Computed values

prereaction complex for MoO2Br2(g) + C6H5OH(g) → MoO2(OC6H5)Br(g) + HBr(g), singlet; second reactant: a molecular model of a phenolic hydroxyl; surface modeled: an oxidised carbon mask, or a resist | r2SCAN-D4//ωB97X-D3(BJ) (remark: not checked against measurements) | enthalpy minus the summed enthalpies of the isolated reactants, all at 298 K -26.4 kJ/mol